{"formula": "Ag2HgSiSSe3", "sg": "Cm", "case": "Te substituting for S, 1 in 4", "xc": "HSE06 hybrid DFT", "calculated maximum gap around the Fermi energy [eV]": 0.798, "calculated HOMO-LUMO energy gap ΔEHL [eV]": 0.798}
{"formula": "NbWAlC", "sg": "P3̄m1, No. 164", "case": "germanium-on-aluminum substitution, 1 of 8 replaced", "xc": "r2SCAN-L", "remark": "doubtful: it includes the strain energy of another functional's geometry", "energy of substitution [eV]": 0.7}
{"formula": "cubic double perovskite Sr₂AlNbO₆", "case": "phosphorus-on-aluminum substitution, 1 of 4 replaced", "xc": "DFT (PBEsol)", "remark": "doubtful: the moment doesn't fit the electron count, so bands are partly filled on this k-mesh", "net spin magnetization integrated over the cell [μB]": 1.333, "largest single-site spin moment (m_max) [μB]": 0.229}
{"formula": "SrAu₅Ga", "sg": "I4̄m2, No. 119", "case": "(100) surface plane, 10.7 Å slab", "xc": "DFT-LDA", "average DOS within approximately ±0.2 eV of the Fermi level [states/eV per atom]": 0.313}